{"formula": "Ti2Pd3Te8Se2", "sg": "P3m1", "case": "neutral Te vacancy (site 8 of 8), 45-atom cell", "xc": "rVV10", "density of states within about 0.4 eV of the Fermi level [states/eV per atom]": 0.658}
{"formula": "RbCN5O2", "sg": "P1", "case": "Na substitutional on Rb, site fraction 1/4", "xc": "r2SCAN", "substitution energy [eV]": 0.72}
{"formula": "TaWS2Se2", "sg": "P3m1", "case": "neutral Se antisite on the W site, supercell size: 24 atoms, reference: pure elements", "xc": "PET-OMAD-S (machine-learned potential)", "remark": "doubtful: it includes the strain energy of another functional's geometry", "defect formation energy [eV]": 4.60}
{"formula": "UScS3", "sg": "Cmcm", "case": "As substituting for S (site 1 of 2), 5.56% As", "xc": "r2SCAN", "density of states within about 0.4 eV of the Fermi level [states/eV per atom]": 0.530, "spin polarisation near the Fermi level [%]": 79.82, "net spin moment of the cell [μB]": 15.96, "largest spin moment on one atom [μB]": 2.284}